| Crystal | Symmetry | Theory | Refractive index n (λ → ∞) | ion-clamped dielectric constant | n(589 nm) | Optical anisotropy Δn in the long-wavelength limit | Birefringence (λ = 589 nm) | Direct absorption edge (α = 1 μm⁻¹) [eV] |
|---|---|---|---|---|---|---|---|---|
| AlBa2O6Ru | R-3m, No. 166 | r²SCAN shifted to the HSE06 gap | 2.28 | 5.19 | 2.46 | 0.110 | 0.190 | 2.78 |